First-principles data

At the PBEsol at r2SCAN's lattice level, Sn on In's site next to interstitial O in InGaZnO4 (P2/m) (Ga and Zn ordered in rows, charge +1, C1 symmetry) (remark: the structure may be metastable in r2SCAN) shows a d(O–O) at the defect of 1.435 Å.

At the r2SCAN+rVV10 level, a surface O atom (bonded to O and 3 Al; 3.6 Å below the adsorbate-free surface's top heavy atom) beside reacted XeF2 (split into Xe (with no bond to the surface) and 2 × F (on Al)) on amorphous Al₂O₃ with 7.2 F atoms/nm² (0.90 nm⁻² coverage) (remark: one small patch, and a learned potential made the glass; the surface is metastable, as it has a lower form; other products may be lower) shows a d(O–O) of 1.53 Å, a shortest O–Al bond length of 1.86 Å and a max. O-Al bond distance of 2.17 Å.

At the r2SCAN+rVV10 level, an O atom (in C4H10AlO4; bonded to O and C; accepting an H bond from O) of the adsorbed product of the step O-AlMe(OiPr)* + O3 → O-Al(OiPr)(CH2-OOOH)* (earlier: AlMe2(OiPr) monomer binds at O-H and loses Me as CH4) on (101) face of alpha-cristobalite SiO₂ carrying 4.9 hydroxyls per square nanometre as single silanols (0.61 nm⁻² coverage) (remark: the product may have lower forms) shows a d(O–O) of 1.39 Å, a d(O–C) of 1.48 Å, an acceptor···H separation in the H bond accepted from O–H of 1.94 Å and a height above the topmost non-hydrogen atom of the adsorbate-free surface of 1.9 Å.

According to r2SCAN+rVV10, an O atom (bonded to O, and to 2 Rh of the surface) of intact adsorbed O2 on adsorbate-free Rh(111) (1.01 nm⁻² coverage) has a d(O–O) of 1.41 Å, a bond length between adsorbate O and surface Rh of 2.08 Å and a height above the topmost non-hydrogen atom of the adsorbate-free surface of 1.6 Å.

According to HSE06 at r2SCAN's lattice, substitutional Zr on the Ga site next to an O self-interstitial in monoclinic Ga₂O₃ (+1 charge state, on 6-fold gallium and 3-fold oxygen sites, in C1 symmetry) (remark: the structure may be metastable in r2SCAN) has an O–O bond length at the defect (80-site supercell, single k-point) of 1.468 Å.

According to r2SCAN+rVV10, an O atom (bonded to O; one of 2 alike) of gaseous ozone (O3) (free molecule) has a d(O–O) of 1.26 Å.

According to RPBE at r2SCAN's lattice, substitutional Hf on the In site next to an O self-interstitial in bixbyite In₂O₃ (Ia-3, #206) (q = +1, point group C1) has a d(O–O) at the defect of 1.490 Å.

At the PBEsol at r2SCAN's lattice level, substitutional Zr on the Hf site next to an O self-interstitial in monoclinic HfO₂ (P2₁/c, #14) (defect charge 0, O site with CN = 3, C1 point symmetry) shows a d(O–O) at the defect of 1.474 Å.

According to PBEsol at r2SCAN's lattice, substitutional Ta on the Hf site next to an O self-interstitial in HfZrO₄ (Pc, #7) (polar o-phase, alternating Hf/Zr (001) layers, q = +1, 3-coordinate O site, defect point group C1) has a d(O–O) at the defect of 1.442 Å.

At the r2SCAN+rVV10 level, an O atom (bonded to O and 2 Mg of the surface) of adsorbed atomic O on bare (100) face of MgO (0.71 nm⁻² coverage) shows an O–O bond length to the surface of 1.51 Å, a bond length between adsorbate O and surface Mg of 2.07 Å and a height above the topmost non-hydrogen atom of the adsorbate-free surface of 1.2 Å.

According to r2SCAN+rVV10, an O atom (bonded to O, and to Si of the surface; one of 2 alike) of intact adsorbed O3 on (2×1)-reconstructed Si₀.₅Ge₀.₅(100) with each dimer atom capped by a single H (0.82 nm⁻² coverage) (remark: one random arrangement of the alloy; at best metastable, as a reacted form is lower; a bond of the surface opens) has a d(O–O) of 1.47 Å, a bond length between adsorbate O and surface Si of 1.70 Å and a height above the topmost non-hydrogen atom of the adsorbate-free surface of 0.7 Å.

According to r2SCAN+rVV10, an O atom (in C9H17N2O3Zr; bonded to 2 O) of the adsorbed product of the step O-Zr(C5H5)(NMe2)2* + O3 → O-Zr(NMe2)2(C5H5O3)* (earlier: ZrCp(NMe2)3 binds at O-H and loses NMe2 as HNMe2) on hydroxylated monoclinic ZrO2(-111), with 4.5 bridging OH per nm² (coverage 0.75 per nm²) (remark: the product may have lower forms) has a d(O–O) of 1.43 Å and a height above the topmost non-hydrogen atom of the adsorbate-free surface of 5.2 Å.